DFT results

monoclinic As₅BGa₆N₂ (space group Cm) / PBEsol / atomic volume 17.7 Å³ per atom
monoclinic Cu₂Ga₄In (space group C2/m), ε_biax = +3% in the (100) plane, all other strains zero / r2SCAN / density of electronic states g(E) within roughly 0.2 eV on either side of the Fermi level 0.331 states/eV per atom / direction-averaged in-plane stress σip (positive for tension) 4.132 GPa
monoclinic Cl₅HSi₂ (space group P2₁/c), uniaxial strain ε = +1.2% along [001] / r2SCAN+D3(BJ) / mh* (harmonic average over directions) 2.900 m₀
trigonal Mg₃Se₅TeZn₃ (space group P3m1) / BLYP / CBM effective mass 0.15 m₀
Fe5Pt4Ni (space group P4/mmm) / WC (remark: doubtful: it includes the strain energy of another functional's geometry) / enthalpy of formation -0.18 eV per atom
rhombohedral Be₂MgS₅Zn₂ (space group R3m), R3m ordering, 10% unlike pairs / r2SCAN / atomic volume 18.0 Å³ per atom
orthorhombic GeLi₈O₈Sn (space group Amm2), shear strain of +4.5% between the [010] and [001] directions / r2SCAN / photon energy at which the absorption coefficient reaches 10 μm⁻¹ 4.598 eV / reflectance at 589 nm 7.724 % / real refractive index (589 nm) 1.770 / absorption index k at 589 nm 0.000 / real refractive index (193 nm) 1.903 / absorption index k at 193 nm 0.319
hexagonal MoReTe₄ (space group P-6m2), at 6 GPa / r2SCAN+rVV10 / unit cell dimension a 3.496 angstrom / lattice constant c 13.11 angstrom / ρ 9.480 g/cm^3 / mean nearest-neighbor separation 2.681 angstrom / shortest Re nearest-neighbour distance 2.662 angstrom / first-shell Re bond distance (max.) 2.662 angstrom